First-principles data

We ran HSE06 on rhombohedral Al4NP3 (R3m) and found that its frequency of the lowest Γ-point optical mode (negative values denote imaginary frequencies) is 87.56 cm^-1.
When Mg2AsP3 (C2) is calculated with HSE06, the cell volume per atom is 22 Å³/atom.
When Pt2CuZn (P4/mmm) is calculated with TPSS, the heat of formation is -0.4 eV atom⁻¹.
When rhombohedral CaIn2PbCl6 (R3) is calculated with r2SCAN (remark: doubtful: two programs disagree under PBEsol), the birefringence (ne − no) is -0.028.
We ran HSE06 on tetragonal MnCuZn6 (P4/mmm) (under biaxial strain of +1% in the (001) plane) and found that its D(E) averaged from about 0.2 eV below to about 0.2 eV above EF is 0.223 states/eV per atom, its spin polarization near the Fermi level is -12.41 %, its maximum atom-resolved spin moment is 4.203 μ_B and its average in-plane stress (tensile positive) is 0.610 GPa.
When trigonal InGaAlN3 (P3m1) is calculated with LDA, the electron band mass is 0.15 m0.
When TaCoNiCu (Pmmm) is calculated with LDA (remark: doubtful: it includes the strain energy of another functional's geometry), the heat of formation is -0.1 eV atom⁻¹.
We ran PET-OMat-S (machine-learned potential) on monoclinic Ca2Os2Ge2C (C2/m) and found that its frequency of the lowest Γ-point optical mode (negative values denote imaginary frequencies) is 99.13 cm^-1.